Simulation summary

At the DFT-LDA level, a neutral Hᵢ center in Li₂CaHfF₈ (space group I4̄) (pure-element reservoirs, 24-atom supercell) (remark: doubtful: it includes the strain energy of another functional's geometry) shows a defect formation energy of 2.49 eV.

At the DFT (PBEsol) level, a (010) film of Mn2Ir (about 7 Å thick) (remark: not the ground state; doubtful) shows an E_vac − E_F of 4.56 eV.

According to GW (G0W0 from r2SCAN), Mg₃Sn₅O₈ (space group P4mm) has a calculated band gap E_g of 1.83 eV.

According to HSE06 hybrid DFT, Mg2FeCu7In2 (space group P21) (middle pair) has an average DOS within approximately ±0.4 eV of the Fermi level of 0.341 states/eV per atom, a spin polarization P close to the Fermi level of -2.42 %, a total spin magnetic moment of the cell of 5.861 μ_B and a maximum local spin moment of 3.167 μ_B.